Simulation summary

When the gas-phase ion-pair formation e⁻ + Y(vinyl)Cl2 → Y(vinyl)Cl⁺ + Cl⁻ + e⁻ is calculated with ωB97M-V//ωB97X-D3(BJ) (remark: not checked against measurements), the thermodynamic energy threshold E_thr at 0 K is 7.74 eV.
We ran PBE0-D3(BJ)//ωB97X-D3(BJ) on the gas-phase dissociative ionization e⁻ + ZrCl3(OMe) → ZrCl2(OMe) + Cl⁺ + 2 e⁻ (remark: not checked against measurements) and found that its thermodynamic energy threshold E_thr at 0 K is 17.93 eV.
When the gas-phase ion-pair formation e⁻ + ZnCl(Me-amd) → Zn(Me-amd)⁺ + Cl⁻ + e⁻ (Me-amd: N,N'-dimethylacetamidinato) is calculated with r2SCAN-D4//ωB97X-D3(BJ) (remark: not checked against measurements), the thermodynamic energy threshold E_thr at 0 K is 7.71 eV.
When the gas-phase dissociative electron attachment e⁻ + CrO2HEt → CrO2Et⁻ (rearranged) + H is calculated with CCSD(T)//ωB97X-D3(BJ) (remark: not checked against measurements; some of this molecule's thresholds have a large triples correction), the thermodynamic energy threshold E_thr at 0 K is 0.32 eV.
When the gas-phase DI channel e⁻ + RhOF₂ → 2e⁻ + RhF₂⁺ + O is calculated with B2GP-PLYP-D3(BJ)//ωB97X-D3(BJ) (remark: not checked against measurements), the thermodynamic energy threshold E_thr at 0 K is 14.23 eV.
We ran CCSD(T)//ωB97X-D3(BJ) on the gas-phase dissociative ionization e⁻ + CH2=NH → CH2 + NH⁺ + 2 e⁻ (parent molecule: methanimine) (remark: a ground state's spin is unsure; spin-contaminated) and found that its thermodynamic energy threshold E_thr at 0 K is 20.16 eV.
When the gas-phase ion-pair formation e⁻ + AsHPh → AsH⁻ + Ph⁺ + e⁻ is calculated with CCSD(T)//ωB97X-D3(BJ) (remark: not checked against measurements), the thermodynamic energy threshold E_thr at 0 K is 10.26 eV.
We ran r2SCAN-D4//ωB97X-D3(BJ) on the gas-phase dissociative ionization e⁻ + Ru(C2Me2)(CO)4 → Ru(CO)4⁺ + MeC≡CMe + 2 e⁻ (C2Me2: 2-butyne) (remark: not checked against measurements) and found that its thermodynamic energy threshold E_thr at 0 K is 8.84 eV.